Simulation summary

r2SCAN predicts that SnBeAg2S4 (I-42m) has a mean Bader basin volume (Ag) of 21.6 Å³, a mean Bader basin volume (Be) of 2.1 Å³, a mean Bader basin volume (Sn) of 18.3 Å³ and a mean Bader basin volume (S) of 26.3 Å³.
r2SCAN predicts that Ga2Au2Cu (Cmc21) has a states at the Fermi level per eV per atom of its element (Cu 3d) of 0.096, a states at the Fermi level per eV per atom of its element (Au 5d) of 0.078, a states at the Fermi level per eV per atom of its element (Ga 4s) of 0.095 and a states at the Fermi level per eV per atom of its element (Ga 4p) of 0.27.
r2SCAN gives Sc2MgTiN (P4/mmm) a mean interband ε2 from 800 to 2500 nm of 20.
r2SCAN predicts that CuRuYSi2 (I-4m2) has a reflectance (450 nm) of 41 %, a reflectance (550 nm) of 50 %, a reflectance (633 nm) of 52 % and a reflectance (650 nm) of 52 %.
r2SCAN predicts that Sn4Ga3InBa2 (P-4m2) has a colour CIELAB (L*) of 82, a colour CIELAB (a*) of -1, a colour CIELAB (b*) of -2 and a colour CIELAB (C*) of 3.
r2SCAN+rVV10 gives C14H18N4O4S2 (P-1) an electrons per atom (filled shells, C 2p) of 2.8, a band centre from the valence band top (filled shells, C 2p) of -4.93 eV, an electrons per atom (filled shells, H 1s) of 0.6, a band centre from the valence band top (filled shells, H 1s) of -5.56 eV, an electrons per atom (filled shells, O 2p) of 4.6 and a band centre from the valence band top (filled shells, O 2p) of -3.83 eV.
r2SCAN predicts that ZnRh5Fe2 (I4/mmm) has an electrons per atom (filled shells, Fe 3d) of 6.4, a band centre from the Fermi level (filled shells, Fe 3d) of -3.79 eV, an electrons per atom (filled shells, Rh 4d) of 8.4, a band centre from the Fermi level (filled shells, Rh 4d) of -2.73 eV, an electrons per atom (filled shells, Zn 3d) of 10 and a band centre from the Fermi level (filled shells, Zn 3d) of -7.09 eV.
r2SCAN+rVV10 shifted to the HSE06 gap gives InYTe2 (C2/m) a refractive index at long wavelengths of 3.20, an electronic permittivity of 10.2, a refractive index at 589 nm of 4.04, a birefringence at long wavelengths of 0.382, a birefringence at 589 nm of 0.933 and an onset of direct absorption at 1 per μm of 1.74 eV.
r2SCAN+rVV10 shifted to the HSE06 gap predicts that Bi3CeK4S8 (R-3m) has a refractive index at long wavelengths of 2.33, an electronic permittivity of 5.42, a refractive index at 589 nm of 2.43, a birefringence at long wavelengths of 0.170, a birefringence at 589 nm of 0.210 and an onset of direct absorption at 1 per μm of 2.58 eV.
r2SCAN predicts that Au3MoTi4 (P4/mmm) has a plasma frequency of 3.89 eV, a rms Fermi velocity of 3.36 ×10⁵ m/s, a resistivity times mean free path of 12.5 ×10⁻¹⁶ Ω m², a lowest plasma frequency of 2.84 eV, a highest plasma frequency of 4.31 eV and a resistivity times mean free path along best axis of 10.7 ×10⁻¹⁶ Ω m².
r2SCAN+rVV10 predicts that ThAuRbS3 (Cmcm) has a volume of 27 Å³/atom.
r2SCAN predicts that SnGa4Zn3Sr2 (P-4m2) has a mean interband ε2 from 800 to 2500 nm of 24.
r2SCAN predicts that InY4N3 (P63/mmc) has a wavelength (dip in reflectance) of 430 nm and a reflectance (dip in reflectance) of 23 %.
r2SCAN+rVV10 gives C10H6N8 (P21/c) a calculated band gap of 1.4 eV.
r2SCAN predicts that RhNi12Co3 (P4/mmm) has a site moments (Rh) of 0.77 μB.
r2SCAN+rVV10 shifted to the HSE06 gap predicts that Sn4AlSb5 (R3m) has a calculated onset above band gap of 0.68 eV, an onset of direct absorption at 10 per μm of 1.45 eV, a direct absorption at 589 nm of 21 per μm and an efficiency of an ideal solar cell 0.5 μm thick by direct absorption of 9.4 %.